Compound; System; Method; Remark; Result
clean Ni(111); ordered monolayer of the phosphonic acid C11H25O3P (R-PO(OH)2 → RPO3H* + ½ H2, R = undecyl), 3.21 molecules/nm², 1 per cell; optB88-vdW on rev-vdW-DF2 geometries; "not checked against measurements; uncertain by about 0.2 μB"; change in the ferromagnetic slab's spin moment on coating 0.1 μB per molecule
SiH₂(CH₃)(N(CH₃)₂) + GaH(CH₃)₂ product channel of the gas-phase SiH₃N(CH₃)₂ + Ga(CH₃)₃ reaction; -; transition-state theory with Eckart tunneling on ωB97M-V//ωB97X-D3(BJ); not checked against measurements; "log10 of the rate constant in cm³ molecule⁻¹ s⁻¹ (100 °C, high-pressure limit) -27.4; log10 of the rate constant in cm³ molecule⁻¹ s⁻¹ (200 °C, high-pressure limit) -24.9; log10 of the rate constant in cm³ molecule⁻¹ s⁻¹ (300 °C, high-pressure limit) -23.3; log10 of the rate constant in cm³ molecule⁻¹ s⁻¹ (400 °C, high-pressure limit) -22.2"
Si2H6 adsorbed on aminated monoclinic HfO2(001), with 3.8 bridging NH2 and 3.8 bridging OH per nm²; coverage 0.95 per nm², intact; r2SCAN+rVV10; the surface is metastable, as it has a lower form; "shortest bond from adsorbate H to surface Hf 2.53 Å; largest change in Si-H bond length on adsorption 0.007 Å; largest change in Si-Si bond length on adsorption 0.005 Å"
a-InGaZnO (In:Ga:Zn = 2:1:3); Ga atom (bonded to 4 O at 1.83 to 1.87 Å) (the higher in coupling of 2 such), no defects, quench #4; r2SCAN; "such values missed their lab check; a learned potential made the glass"; "quadrupole coupling C_Q of ⁷¹Ga 14.6 MHz; field-gradient asymmetry η 0.33"
reaction Ru(cymene)(tmm)* → Ru(cymene)* + tmm* on Ru(0001) precovered with 1.9 tmm per nm²; 1.59 nm² cell, cymene: p-cymene, tmm: trimethylenemethane; RPBE//rev-vdW-DF2; "the clean surface's value is doubtful; only an estimate, as no saddle converged; it binds differently on the clean surface"; energy of the transition state less that on the clean surface, both relative to the gas 1.77 eV
an O vacancy with added F near the interface of SiO2 on Si0.75Ge0.25(001) strained to Si; 0.3 Å into the Si0.75Ge0.25 from interface 1; HSE06; "one site in one model; not checked against measurements"; "binding energy (positive if bound) relative to interstitial F 8.4 Å into the Si0.75Ge0.25 (Fermi level at the VBM of Si0.75Ge0.25) 1.86 eV; binding energy (positive if bound) relative to interstitial F 8.4 Å into the Si0.75Ge0.25 (Fermi level at mid-gap of Si0.75Ge0.25) 1.86 eV; binding energy (positive if bound) relative to interstitial F 8.4 Å into the Si0.75Ge0.25 (Fermi level at the CBM of Si0.75Ge0.25) 1.64 eV"
reaction dmap* → CH3N(CH3)CH2C(CH3)O* + H* on Al-terminated NiAl(100); dmap: 1-dimethylamino-2-propoxide; rev-vdW-DF2; "this method missed its lab check; the barrier may be too low, as DFT didn't follow the whole path"; activation barrier from the adsorbed reactant 0.93 eV
short-circuited NiSi₂(111)/Al₀.₆₇Sc₀.₃₃N(0001)/NiSi₂(111) capacitor with a wurtzite film and Si-terminated electrodes; 8 cation planes thick, ordered alloy with zigzag chains of the rarer cation, fluorite-type NiSi2 strained to fit the film, abrupt single-domain model, polarized from bottom to top, with one N vacancy in the outermost layer at the top interface, one per 83 Å², neutral cell, planes counted from the interface that the polarization points away from; r2SCAN+rVV10; not checked against measurements; "defect-induced band shift relative to the Fermi level in cation plane 1 -0.09 eV; defect-induced band shift relative to the Fermi level in cation plane 2 -0.13 eV; defect-induced band shift relative to the Fermi level in cation plane 3 -0.20 eV; defect-induced band shift relative to the Fermi level in cation plane 4 -0.26 eV; defect-induced band shift relative to the Fermi level in cation plane 5 -0.34 eV; defect-induced band shift relative to the Fermi level in cation plane 6 -0.38 eV"
Si/Ti-terminated Ti₅Si₃(0001) with adsorbed SiI₄; -; detailed balance with unit sticking on r2SCAN+rVV10//rev-vdW-DF2; "the same calculation in rev-vdW-DF2 missed its lab check on binding energies; run without spin, with rev-vdW-DF2's change with spin added; the program warned about an electronic state; some starts fell apart, so it may be short-lived"; "log10 of the desorption rate constant in s⁻¹ (200 °C) -5.8; log10 of the desorption rate constant in s⁻¹ (300 °C) -2.0; log10 of the desorption rate constant in s⁻¹ (400 °C) 0.7"
clean Ta(110); reaction NH3 → NH2* + H* (dissociative adsorption), 1.23 nm² surface cell; r2SCAN+rVV10; -; "H-N distance at the transition state (a bond that the reaction breaks) 1.28 Å; lower bound on the transition state's imaginary frequency 1206 cm-1"
gas-phase dissociative ionization e⁻ + PtMe2(PMe3) → PtMe2⁺ + PMe3 + 2 e⁻; -; PBE0-D3(BJ)//ωB97X-D3(BJ); not checked against measurements; thermochemical threshold energy at 0 K 10.14 eV
P at the Si site with added H near the SiO₂/Si(001) interface, interface structure 3; at a depth of 3.4 Å in the Si from interface 1; HSE06; "one site in one model; shallow levels aren't counted"; "stable charge with the Fermi level at the VBM of Si 2 e; stable charge with the Fermi level at the CBM of Si 0.00 e"
amorphous In-Zn oxide (In:Zn = 1:3); O atom (neighbours Zn at 1.93 Å (which has 4 O), In at 2.07 Å (6 O), In at 2.12 Å (6 O)), defect-free, quenched sample 5, 1 eV broadening, energy scale calibrated to ZnO's measured peak; r2SCAN with a full core hole; "such values missed their lab check; a learned potential made the glass"; "onset of the O K-edge absorption (where the cross-section reaches 0.25 Mb) 531.44 eV; centroid of the O K-edge absorption (over 528 to 548 eV) 538.18 eV; peak energy of the O K-edge absorption (1st of 5 peaks) 533.6 eV; peak energy of the O K-edge absorption (2nd of 5 peaks) 536.8 eV; peak energy of the O K-edge absorption (3rd of 5 peaks) 539.5 eV; peak energy of the O K-edge absorption (4th of 5 peaks) 541.8 eV"
neutral complex [Pt(C₂H₃N₃)(OH)₄(H₂O)] in water; "octahedral, singlet, ligand bound by 1 ring N, protonated at ring N; ligand, in any protonation state: 1,2,4-triazole"; ωB97M-V/SMD//B3LYP-D4 with 12 explicit outer waters; -; total intrinsic atomic orbital charge on the outer waters -0.27 e
amorphous InGaZnO₄ slab bearing 6.9 OH per square nanometer of surface; "band of the bend of OH bonded to Ga and W (the higher in wavenumber of 2 such; one mode per cell) at the reacting site after the step O-H* + WF6 → O-WF5* + HF, cell area 1.2 nm²"; r2SCAN+rVV10; "such values missed their lab check in r2SCAN+rVV10; one small patch, and a learned potential made the glass; the product may have lower forms"; "harmonic wavenumber 940 cm-1; harmonic wavenumber with D in place of H 745 cm-1"
tetragonal (P42/nmc) Hf0.25Zr0.75O2 with Sc on 12.5% of the cation sites and compensating vacancies on 3.12% of the O sites; stress-free, one quasi-random Zr21Hf7Sc4O62 cell; r2SCAN+rVV10; -; volume per cation site 32.96 Å³